crystal & symmetry & theory & remark & result \\
\hline
A15 V3Sn & Pm-3n & LDA & without LO-TO splitting & highest-frequency Γ mode without LO–TO splitting 269 cm^-1 \\
K2SnH5F & I4mm & PBEsol & - & strong optical absorption onset E_onset at 10 μm⁻¹ 4.305 eV; reflectivity R(λ = 589 nm) 9.931 %; refractive index n (λ = 589 nm) 1.920; extinction coefficient k at 589 nm 0.005; refractive index n (λ = 193 nm) 1.863; extinction coefficient k at 193 nm 1.378 \\
cubic HoGa2 & Fd-3m & MACE-MPA-0 (machine-learned potential) & - & lowest zone-centre optic mode frequency (negative when imaginary) 54.39 cm^-1 \\
orthorhombic RuCo3Ni & Imm2 & PBEsol & - & mean density of states in a window of roughly ±0.4 eV centred on EF 1.344 states/eV per atom; highest spin moment of any atom 1.620 μ_B \\